[HSE06 hybrid DFT] ZnInGaO4 [R3m], Ca-for-In substitution: distance of the Ca atom from the lattice site, charge +1 = 0.07 angstrom